Computed values

DFT (r2SCAN) run on γ-MoC [P-6m2], at 10 GPa finished: in-plane ρ_0 × λ (⊥ c) = 15.73 10⁻¹⁶ Ω m², c-axis resistivity scaling figure of merit (ρ_0λ) = 19.56 10⁻¹⁶ Ω m²
DFT (r2SCAN) run on Cu3Au-type PtCu₃, -0.75% biaxial strain in the (111) plane finished: in-plane ρ_0 × λ (⊥ c) = 8.396 10⁻¹⁶ Ω m², c-axis resistivity scaling figure of merit (ρ_0λ) = 9.798 10⁻¹⁶ Ω m², energy difference ΔE with respect to the unstrained lattice = 1.390 meV/atom, mean in-plane stress σ_∥ (positive = tensile) = -2.450 GPa
DFT (PBEsol) run on face-centered cubic metallic silver, -1% biaxial strain in the (001) plane finished: in-plane ρ_0 × λ (⊥ c) = 8.377 10⁻¹⁶ Ω m², c-axis resistivity scaling figure of merit (ρ_0λ) = 8.316 10⁻¹⁶ Ω m², energy difference ΔE with respect to the unstrained lattice = 0.797 meV/atom, mean in-plane stress σ_∥ (positive = tensile) = -0.839 GPa
DFT (r2SCAN) run on LaCu2 [P6/mmm], +2.4% uniaxial strain along [0001] finished: in-plane ρ_0 × λ (⊥ c) = 10.06 10⁻¹⁶ Ω m², c-axis resistivity scaling figure of merit (ρ_0λ) = 15.95 10⁻¹⁶ Ω m², energy difference ΔE with respect to the unstrained lattice = 1.670 meV/atom, uniaxial stress σ (positive in tension) = 1.185 GPa
optB86b-vdW run on NaCl-type scandium monosulphide, +0.8% uniaxial strain along [001] finished: in-plane ρ_0 × λ (⊥ c) = 8.419 10⁻¹⁶ Ω m², c-axis resistivity scaling figure of merit (ρ_0λ) = 8.519 10⁻¹⁶ Ω m²
DFT (r2SCAN) run on fluorite-type NbH2 [Fm-3m], -1.2% uniaxial strain along [001] finished: in-plane ρ_0 × λ (⊥ c) = 7.862 10⁻¹⁶ Ω m², c-axis resistivity scaling figure of merit (ρ_0λ) = 8.582 10⁻¹⁶ Ω m², energy difference ΔE with respect to the unstrained lattice = 0.693 meV/atom, uniaxial stress σ (positive in tension) = -2.367 GPa
DFT (r2SCAN) run on Mo2RhPt [P4mm], on the lattice of Ru2RhPt finished: in-plane ρ_0 × λ (⊥ c) = 7.337 10⁻¹⁶ Ω m², c-axis resistivity scaling figure of merit (ρ_0λ) = 18.12 10⁻¹⁶ Ω m²
WC run on bcc elemental lithium, +1.6% biaxial strain in the (001) plane, other dimensions held finished: in-plane ρ_0 × λ (⊥ c) = 9.617 10⁻¹⁶ Ω m², c-axis resistivity scaling figure of merit (ρ_0λ) = 9.624 10⁻¹⁶ Ω m²
DFT (r2SCAN) run on hcp scandium finished: in-plane ρ_0 × λ (⊥ c) = 15.03 10⁻¹⁶ Ω m², c-axis resistivity scaling figure of merit (ρ_0λ) = 5.077 10⁻¹⁶ Ω m²
DFT (r2SCAN) run on dibarium nitride (Ba₂N) [R3̄m], +1.2% biaxial strain in the (0001) plane finished: in-plane ρ_0 × λ (⊥ c) = 28.76 10⁻¹⁶ Ω m², c-axis resistivity scaling figure of merit (ρ_0λ) = 651.2 10⁻¹⁶ Ω m², energy difference ΔE with respect to the unstrained lattice = 1.860 meV/atom, mean in-plane stress σ_∥ (positive = tensile) = 0.761 GPa
DFT (PBEsol) run on LiTiSe₂ [P3̄m1], on the lattice of LiTiS2 finished: in-plane ρ_0 × λ (⊥ c) = 11.54 10⁻¹⁶ Ω m², c-axis resistivity scaling figure of merit (ρ_0λ) = 24.12 10⁻¹⁶ Ω m²
DFT (PBEsol) run on D022-TiGa3 [I4/mmm], +1% biaxial strain in the (001) plane, other dimensions held finished: in-plane ρ_0 × λ (⊥ c) = 13.98 10⁻¹⁶ Ω m², c-axis resistivity scaling figure of merit (ρ_0λ) = 15.38 10⁻¹⁶ Ω m², energy difference ΔE with respect to the unstrained lattice = 2.842 meV/atom, mean in-plane stress σ_∥ (positive = tensile) = 2.820 GPa
DFT (r2SCAN) run on alpha-Zr [P63/mmc], +1% biaxial strain in the (0001) plane finished: in-plane ρ_0 × λ (⊥ c) = 16.01 10⁻¹⁶ Ω m², c-axis resistivity scaling figure of merit (ρ_0λ) = 12.07 10⁻¹⁶ Ω m², energy difference ΔE with respect to the unstrained lattice = 2.552 meV/atom, mean in-plane stress σ_∥ (positive = tensile) = 1.625 GPa
DFT (r2SCAN) run on Au₂CuAl [I4̄m2] finished: in-plane ρ_0 × λ (⊥ c) = 10.60 10⁻¹⁶ Ω m², c-axis resistivity scaling figure of merit (ρ_0λ) = 15.47 10⁻¹⁶ Ω m², polycrystalline Poisson's ratio ν (Hill average) = 0.424
DFT (PBEsol) run on β-Sn [I41/amd] finished: in-plane ρ_0 × λ (⊥ c) = 7.856 10⁻¹⁶ Ω m², c-axis resistivity scaling figure of merit (ρ_0λ) = 9.201 10⁻¹⁶ Ω m²
DFT (PBEsol) run on fcc copper, -0.8% biaxial strain in the (001) plane finished: in-plane ρ_0 × λ (⊥ c) = 6.498 10⁻¹⁶ Ω m², c-axis resistivity scaling figure of merit (ρ_0λ) = 6.443 10⁻¹⁶ Ω m², energy difference ΔE with respect to the unstrained lattice = 0.572 meV/atom, mean in-plane stress σ_∥ (positive = tensile) = -1.163 GPa
DFT (PBEsol) run on D022 titanium trialuminide finished: in-plane ρ_0 × λ (⊥ c) = 14.04 10⁻¹⁶ Ω m², c-axis resistivity scaling figure of merit (ρ_0λ) = 14.76 10⁻¹⁶ Ω m²
DFT (PBEsol) run on NiRuAl [P3m1], on the lattice of NiCuAl finished: in-plane ρ_0 × λ (⊥ c) = 12.80 10⁻¹⁶ Ω m², c-axis resistivity scaling figure of merit (ρ_0λ) = 10.85 10⁻¹⁶ Ω m²
DFT (r2SCAN) run on face-centered cubic titanium, +0.8% biaxial strain in the (111) plane finished: in-plane ρ_0 × λ (⊥ c) = 5.998 10⁻¹⁶ Ω m², c-axis resistivity scaling figure of merit (ρ_0λ) = 6.134 10⁻¹⁶ Ω m², energy difference ΔE with respect to the unstrained lattice = 1.600 meV/atom, mean in-plane stress σ_∥ (positive = tensile) = 1.760 GPa
DFT (r2SCAN) run on ZrNbC [R3m], on the lattice of TiNbC finished: in-plane ρ_0 × λ (⊥ c) = 10.31 10⁻¹⁶ Ω m², c-axis resistivity scaling figure of merit (ρ_0λ) = 8.932 10⁻¹⁶ Ω m²
DFT (PBE) run on PtZn [P4/mmm], on the lattice of NiZn finished: in-plane ρ_0 × λ (⊥ c) = 11.95 10⁻¹⁶ Ω m², c-axis resistivity scaling figure of merit (ρ_0λ) = 6.844 10⁻¹⁶ Ω m²
DFT (r2SCAN) run on palladium (Pd) [Fm3̄m], -1.2% uniaxial strain along [001] finished: in-plane ρ_0 × λ (⊥ c) = 4.394 10⁻¹⁶ Ω m², c-axis resistivity scaling figure of merit (ρ_0λ) = 4.427 10⁻¹⁶ Ω m², energy difference ΔE with respect to the unstrained lattice = 0.366 meV/atom, uniaxial stress σ (positive in tension) = -0.703 GPa
DFT (PBEsol) run on sudburyite (palladium monoantimonide) [P6₃/mmc] finished: in-plane ρ_0 × λ (⊥ c) = 9.779 10⁻¹⁶ Ω m², c-axis resistivity scaling figure of merit (ρ_0λ) = 10.45 10⁻¹⁶ Ω m²
DFT (r2SCAN) run on AlB2-type niobium diboride [P6/mmm], at 2 GPa finished: in-plane ρ_0 × λ (⊥ c) = 6.119 10⁻¹⁶ Ω m², c-axis resistivity scaling figure of merit (ρ_0λ) = 5.812 10⁻¹⁶ Ω m²
DFT (r2SCAN) run on HfTaCN [P3m1], on the lattice of HfZrCN finished: in-plane ρ_0 × λ (⊥ c) = 39.45 10⁻¹⁶ Ω m², c-axis resistivity scaling figure of merit (ρ_0λ) = 15.14 10⁻¹⁶ Ω m²
DFT (r2SCAN) run on YGa₂ [P6/mmm], +1.2% biaxial strain in the (0001) plane finished: in-plane ρ_0 × λ (⊥ c) = 13.77 10⁻¹⁶ Ω m², c-axis resistivity scaling figure of merit (ρ_0λ) = 18.73 10⁻¹⁶ Ω m²
DFT (r2SCAN) run on anti-CdI2-type ditantalum carbide finished: in-plane ρ_0 × λ (⊥ c) = 24.08 10⁻¹⁶ Ω m², c-axis resistivity scaling figure of merit (ρ_0λ) = 19.70 10⁻¹⁶ Ω m²
DFT (PBEsol) run on nickeline (nickel monoarsenide) finished: in-plane ρ_0 × λ (⊥ c) = 8.456 10⁻¹⁶ Ω m², c-axis resistivity scaling figure of merit (ρ_0λ) = 7.748 10⁻¹⁶ Ω m²
DFT (PBEsol) run on NbWRhAl [P4mm] finished: in-plane ρ_0 × λ (⊥ c) = 9.069 10⁻¹⁶ Ω m², c-axis resistivity scaling figure of merit (ρ_0λ) = 17.43 10⁻¹⁶ Ω m²
DFT (r2SCAN) run on TaTiAl₂ [P4/mmm], 1 + 1 superlattice finished: in-plane ρ_0 × λ (⊥ c) = 9.873 10⁻¹⁶ Ω m², c-axis resistivity scaling figure of merit (ρ_0λ) = 11.65 10⁻¹⁶ Ω m², polycrystalline Poisson's ratio ν (Hill average) = 0.267, longitudinal wave velocity of the polycrystalline aggregate = 5.872 km s⁻¹, transverse elastic wave velocity in the polycrystal = 3.312 km s⁻¹, Debye temperature Θ_D from the average sound velocity = 432.4 K
DFT (PBEsol) run on RuCuAl [I4mm], on the lattice of NiCuAl finished: in-plane ρ_0 × λ (⊥ c) = 5.961 10⁻¹⁶ Ω m², c-axis resistivity scaling figure of merit (ρ_0λ) = 11.26 10⁻¹⁶ Ω m²
vdW-DF run on Al [Fm-3m], +2% uniaxial strain along [001] finished: in-plane ρ_0 × λ (⊥ c) = 5.133 10⁻¹⁶ Ω m², c-axis resistivity scaling figure of merit (ρ_0λ) = 4.943 10⁻¹⁶ Ω m², energy difference ΔE with respect to the unstrained lattice = 2.191 meV/atom, uniaxial stress σ (positive in tension) = 1.446 GPa